Crystal & Space group & Case & Functional & Remark & Result \\
\hline
double perovskite barium holmium niobate & - & fluorine substituting for oxygen (F$_\text{O}$) & the study of a defect in HSE06 (on r2SCAN's structures) & 4f levels left out & defect's deepest level by HSE06, from the nearer band edge 0.30 eV; dopant donor level below the conduction-band bottom, by HSE06 0.30 eV \\
wurtzite boron phosphide & - & tellurium substituting for phosphorus (Te$_\text{P}$) & a hydrogen-like model (on r2SCAN's band mass) & a hydrogen-like estimate & defect's deepest level by HSE06, from the nearer band edge 0.06 eV; Te's donor level below the conduction-band bottom, by HSE06 0.06 eV \\
Bi2SnS4 & R-3m & Pb on Sn's site & the study of a defect in HSE06 (with r2SCAN+rVV10's lattice and size correction) & - & defect's deepest level by HSE06, from the nearer band edge 0.39 eV \\
Ag$_{2}$ZnIn$_{2}$S$_{5}$ & Cm, monoclinic & cobalt interstitial (Co$_\text{i}$) & the study of a defect in HSE06 (with r2SCAN's lattice and size correction) & - & defect's deepest level by HSE06, from the nearer band edge 0.47 eV \\
Sr$_{3}$ZnON$_{2}$ & P4/mmm, tetragonal & lanthanum substituting for strontium (La$_\text{Sr}$) & the study of a defect in HSE06 (with r2SCAN+rVV10's lattice and size correction) & - & defect's deepest level by HSE06, from the nearer band edge 0.32 eV; dopant donor level below the conduction-band bottom, by HSE06 0.32 eV \\
Sr$_{3}$SbAs & P2$_{1}$/c, monoclinic & sulfur substituting for arsenic (S$_\text{As}$) & a hydrogen-like model (on r2SCAN+rVV10's band mass) & a hydrogen-like estimate & defect's deepest level by HSE06, from the nearer band edge 0.01 eV; S's donor level below the conduction-band bottom, by HSE06 0.01 eV \\
CdZn2S3 & Cc & Br on S's site & a hydrogen-like model (on r2SCAN's band mass) & a hydrogen-like estimate & defect's deepest level by HSE06, from the nearer band edge 0.03 eV; Br's donor level below the conduction-band bottom, by HSE06 0.03 eV \\
CdGa$_{2}$SnAs$_{4}$ & I$\bar{4}$2m, tetragonal & niobium substituting for tin (Nb$_\text{Sn}$) & the study of a defect in HSE06 (with r2SCAN+rVV10's lattice and size correction) & - & defect's deepest level by HSE06, from the nearer band edge 0.17 eV; Nb's donor level below the conduction-band bottom, by HSE06 0.47 eV \\
Ca$_{2}$VO$_{4}$Cl & Pbcm, orthorhombic & fluorine substituting for oxygen (F$_\text{O}$) & the study of a defect in HSE06 (on r2SCAN's structures) & - & defect's deepest level by HSE06, from the nearer band edge 2.11 eV; dopant donor level below the conduction-band bottom, by HSE06 2.11 eV \\
ordered ZnGe$_{0.5}$Si$_{0.5}$N$_{2}$ & P2$_{1}$, monoclinic & aluminum substituting for zinc (Al$_\text{Zn}$) & a hydrogen-like model (on r2SCAN's band mass) & a hydrogen-like estimate & defect's deepest level by HSE06, from the nearer band edge 0.04 eV; Al's donor level below the conduction-band bottom, by HSE06 0.04 eV \\